First-principles data

Crystal & Functional & Remark & Reaction threshold energy from thermochemistry at 0 K [eV] \\
\hline
the gas-phase dissociative electron attachment e⁻ + HfMeCl2 → HfMeCl + Cl⁻ & PBE0-D3(BJ)//ωB97X-D3(BJ) & not checked against measurements & 1.81 \\
gas-phase dissociative ionization e⁻ + MgCl(NHMe) → MgCl + NHMe⁺ (rearranged) + 2 e⁻ & PBE0-D3(BJ)//ωB97X-D3(BJ) & not checked against measurements & 9.00 \\